Calculated properties

Ga-Zn-O in the amorphous phase (Ga:Zn at. ratio 2:1), O atom (bonded to 3 Ga; 3.81 Å from the defect) at an O vacancy holding two H (charge +2; as one H on metal and a hydroxyl; the missing O was bonded to 2 Ga and 1 Zn; nearest metals Ga at 1.7 Å, Zn at 2.0 Å, Ga at 2.5 Å, Zn at 2.9 Å and Ga at 3.1 Å) by HSE06 on r2SCAN geometries (remark: such values missed their lab check; a learned potential made the glass; includes a lasting rearrangement of the glass) -> quadrupole coupling C_Q of ¹⁷O 6.51 MHz
NiSi (nickel monosilicide) (space group Pnma), MnP-type structure, axes b < a < c, in hydrostatic tension by r²SCAN (remark: past the first instability in r2SCAN) -> volume change (at 8% mean linear strain) 25.9 %, volume change (at 10% mean linear strain) 33.0 %, volume change (at 12% mean linear strain) 39.5 %
N in an interstitial site at the commensurate RuAl(110)/low-quartz SiO2(0001) interface with O termination on the SiO2 side, one solute atom per 1.26 nm², matched at 10:6 surface cells, rotated by 0°, SiO2 strained by 1.1% and -1% by r²SCAN (remark: not checked against measurements; an idealized interface, with no sites tried inside the SiO2; the partner has distorted; may not be fully relaxed; the host has moments that may be an artifact; the interface was relaxed in a higher electronic state) -> segregation energy from an interstitial site in bulk RuAl (negative if bound) (most stable site) -1.53 eV
CO2 adsorbed on bare Ta(110), coverage 0.81 per nm², intact by vdW-DF2 (remark: the same calculation in r2SCAN+rVV10 missed its lab check; at best metastable, as a reacted form is lower in r2SCAN+rVV10) -> adsorption energy (negative if bound) -1.73 eV
ordered Hf0.5Zr0.5O2 (space group Pc), oxygen divacancy (V_O–V_O), on the O site with 2 Hf + 2 Zr neighbours at a mean 2.19 Å and the O site with 2 Hf + 2 Zr neighbours at a mean 2.19 Å, net spin 1 μB at charge +1 and 0 μB at charge 0, in a metastable form at charge +1 by HSE (remark: the host also self-traps holes; such energies were too low in their lab check) -> vertical emission energy if radiative (hole capture at charge 0) 3.12 eV, vertical photoionization energy (hole release from charge +1) 4.68 eV
amorphous indium gallium zinc oxide with an atomic ratio of In:Ga:Zn = 2:3:1, In atom (bonded to 5 O; 2.68 Å from the defect) at interstitial H (charge -1; as a hydroxyl; nearest metals In at 2.6 Å, In at 2.7 Å, In at 2.7 Å, In at 2.8 Å and In at 2.9 Å) by HSE06 on r2SCAN geometries (remark: such values missed their lab check, which had only other elements; a learned potential made the glass; it may ionize in a larger cell; metals trap two of the electrons, and in HSE06 such forms are almost never as stable as charge +1; includes a lasting rearrangement of the glass) -> quadrupole coupling C_Q of ¹¹⁵In -186 MHz
amorphous In-Ga-Zn oxide (In:Ga:Zn = 1:3:2), 12 In atoms, defect-free, quenched sample 8 by r2SCAN with semicore states (remark: such values missed their lab check, which had only other elements; a learned potential made the glass) -> mean size of the quadrupole coupling C_Q of ¹¹⁵In (over all) 226 MHz, mean size of the quadrupole coupling C_Q of ¹¹⁵In (over the 4 bonded to 5 O) 251 MHz, mean size of the quadrupole coupling C_Q of ¹¹⁵In (over the 8 bonded to 6 O) 213 MHz
monoclinic gallium(III) oxide, S-vacancy pair (S_O–V_Ga), on the Ga site with 4 O neighbours at a mean 1.84 Å and the O site with 3 Ga neighbours at a mean 1.87 Å, net spin 0 μB at charge +1 and 1 μB at charge 0 by HSE (remark: one charge is never the lowest (negative U); the same atoms are lower as another defect; it has rearranged away from the named sites; from an extrapolated curve; such values missed their lab check) -> relaxation energy (charge 0, from the geometry of charge +1) 2.56 eV, Huang Rhys factor (charge 0, from the geometry of charge +1) 62
orthorhombic Hf0.5Zr0.5O2 between W(001) electrodes with 6.0 more O per nm², O atom (bonded to 2 Zr at 2.11 to 2.18 Å and 1 W at 2.11 Å; 1.8 Å from the defect's centre; 2.0 Å into the orthorhombic Hf0.5Zr0.5O2 from the electrode's outer plane that the polarization points towards) at an O vacancy (2.1 Å into the orthorhombic Hf0.5Zr0.5O2 from the electrode's outer plane that the polarization points towards) in a stack by LAK ΔSCF on r2SCAN geometries (remark: atoms' shifts narrowly missed their lab check; one small model of the interface; the stack has a lower, rebuilt form; the shift's zero is unsure by a few tenths of an eV) -> core-level O 1s binding-energy shift (relative to the mean line 3 to 5.5 Å from the metal in the orthorhombic Hf0.5Zr0.5O2 without the defect) -0.31 eV
biaxially strained H-covered Si(001)-(2×1), ε = −1.5%, reaction H* + H* → H2(g) (recombinative desorption; both atoms leave one Si atom) with both atoms from the first of two neighbouring top atoms that aren't dimerised (SiH-H and SiH-H), 2.29 nm² cell by ωB97M-V//r2SCAN+rVV10 (remark: r2SCAN+rVV10 missed its lab check on barriers; a higher saddle may lie on the way) -> reverse barrier (from the adsorbed products) -0.05 eV
a shorted capacitor of tetragonal (P4mm) PbTiO3 (001) between Pt(001) electrodes, 17 cation planes thick, ending in TiO2, fcc Pt strained to fit the film, abrupt single-domain model, with Al in place of all the outermost cations at its top interface, polarized toward the top interface by r2SCAN+rVV10 (remark: the same calculation in HSE06 missed its lab check; carriers spilled into the film in r2SCAN+rVV10, so barriers and fields reflect a pinned band edge, not the interface) -> electron barrier (interface that the polarization points away from) 0.78 eV, electron barrier (interface that the polarization points toward) -0.13 eV, hole barrier (interface that the polarization points away from) 1.24 eV, hole barrier (interface that the polarization points toward) 2.14 eV
pre-reactive complex for the protonolysis reaction MoO(CH3O)3Cl + CH3OH → MoO(CH3O)4 + HCl in the gas phase, singlet by PW6B95-D3(BJ)//ωB97X-D3(BJ) (remark: not checked against measurements) -> enthalpy at 298 K relative to the separated reactants -50.5 kJ/mol